Calculated properties

With r²SCAN, we obtain for LaPtGaN (space group P4/nmm) a density of states within about 0.2 eV of the Fermi level of 0.303 states/eV per atom.

With LAK, we obtain for Zr₂PdAg₃In₂ intermetallic (space group P4̄m2) a density of states within about 0.2 eV of the Fermi level of 0.249 states/eV per atom.

With r²SCAN, we obtain for ZnScSe2 (space group P4/mmm) a density of states within about 0.2 eV of the Fermi level of 0.418 states/eV per atom, a mean Fermi velocity of 6.275 10⁵ m/s, a Drude plasma energy (mean over directions) of 4.900 eV, a Drude plasma energy (in the basal plane) of 5.330 eV, a Drude plasma energy (along c) of 3.898 eV and a resistivity times mean free path, ρλ (mean over directions) of 14.31 10⁻¹⁶ Ω m².

Calculations on Hf3S2Se2Te2 (space group P3m1) (-1.5% biaxial strain in the (0001) plane) with DFT-LDA yield a density of states within about 0.2 eV of the Fermi level of 0.239 states/eV per atom.

Calculations on Ca₂CoPt₃ intermetallic (space group R3̄m) with HSE (remark: not the ground state) yield a density of states within about 0.2 eV of the Fermi level of 0.373 states/eV per atom, a spin polarisation near the Fermi level of 7.73 %, a shear modulus (Hill average) of 53.71 GPa, a Young's modulus (Hill average) of 140.1 GPa, an elastic constant C11 of 207.4 GPa and an elastic constant C12 of 91.23 GPa.

With HSE, we obtain for yttrium tin aluminum carbide (Y₂SnAlC) (space group P4/mmm) a density of states within about 0.2 eV of the Fermi level of 0.401 states/eV per atom.

Calculations on TaAl intermetallic (space group P6₃/mmc) with MS2 yield a density of states within about 0.2 eV of the Fermi level of 0.474 states/eV per atom and a mean Fermi velocity of 5.912 10⁵ m/s.

With PBEsol+SOC, we obtain for ZrNbAl intermetallic (space group P6₃/mmc) a density of states within about 0.2 eV of the Fermi level of 0.460 states/eV per atom.